First-principles data

Formula  Space group  System  Functional  Result
Re₄YZr  P6₃mc  -  DFT-r2SCAN  volume 17.9 Å³ per atom
LuWN3  Pbcn  -  DFT-HSE06  calculated bandgap energy 3.12 eV
GaTe₂Tl  C2/c  -  r2SCAN+rVV10  elastic shear modulus 11 GPa; tensile modulus 28 GPa
Ga₃LaPd₂ (101̄0) surface  P6/mmm  -  the study of adsorption in HSE06 (starting from r2SCAN's structures)  E_ad of H using HSE06 -0.48 eV; HSE06 adsorption energy of CO -0.71 eV; HSE06 adsorption energy difference E_ads(H) − E_ads(CO) 0.23 eV
Ba₂S₂Se₂Zr  I4/mmm  -  DFT-r2SCAN  volume 30.4 Å³ per atom
AlBa₂FO₉SiSr₄  I4̄  -  DFT-r2SCAN  B_0 96 GPa
Bi₂Pt₅Sc  I4/mmm  -  DFT-r2SCAN  magnetization M 0.00 μ_B/atom
Be₅Cd₂₃S₃₀Tl₂  P1  -  r2SCANh  calculated bandgap energy 0.99 eV
Mo₂O₉Tl₆  Fm3̄m  -  DFT-r2SCAN  volume 21.9 Å³ per atom
Be₈Cd₇PbTe₁₆  P4̄  -  r2SCAN+rVV10  E_form -0.43 eV atom⁻¹
Ge₃O₁₂Sb₄  I4̄3d  -  DFT-HSE06  E_form -1.49 eV atom⁻¹
ordered ZnBe₂Se₀.₅S₂.₅  Cm  -  HSE06 with spin-orbit coupling where it matters, averaged at 300 K, over all directions  HSE06 mean hole effective mass m_h* 0.67 m₀
Ta4FeSi  P4/mcc  -  DFT-r2SCAN  magnetization M 0.00 μ_B/atom
MnSbTi  Pnma  -  DFT-r2SCAN  B_0 74 GPa
HgCdSi2As4  P2221  -  DFT-r2SCAN  shallow-donor binding energy in the hydrogenic effective-mass approximation 2.2 meV; effective Bohr radius of a hydrogenic donor 187.8 angstrom; static dielectric constant for point-charge screening 17.7
Bi₇IrO₃₂P₈  P1  -  r2SCAN+rVV10  magnetization M 0.00 μ_B/atom
Be₈Cu₇Ni₂Pb  P4/nmm  -  DFT-r2SCAN  E_form -0.14 eV atom⁻¹
tetragonal BMo₂ (310) surface  I4/mcm  -  DFT-r2SCAN  E_surf 3.34 J/m2
As₂Ca₂Cd₂S  R3̄m  -  r2SCAN+rVV10  B_0 59 GPa
Ta3Si4N9  P-6m2  -  DFT-r2SCAN  B_0 114 GPa
BiF₂I  P3̄m1  -  DFT-HSE06  hole Fermi surface complexity factor (HSE06) 1.9; m_h* in the lightest direction (HSE06) 0.63 m₀; HSE06 hole effective mass along the heaviest direction 11.57 m₀; HSE06 minimum direct VB1–VB2 splitting near the VBM 0.40 eV; assured valence-band Fermi surface complexity factor N_v*K* from HSE06 1.9; assured valence-band density of states effective mass at the HSE06 level 1.42 m₀
Ga₂Mo₃  P4/mbm  -  DFT-r2SCAN  mass per unit volume 9.37 g/cm3; decomposition energy (negative if stable) 223 meV per atom; cohesion energy 4.47 eV atom⁻¹; DOS(E_F) 0.66 per eV per atom
AgAlSnSe4  I-4  (112) surface  DFT-r2SCAN  E_surf 0.45 J/m2
Zr3Ta8C7  P-3m1  -  DFT-r2SCAN  electrical resistivity of a square nanowire 8 nm wide at 300 K (r2SCAN) 39.0 μΩ-cm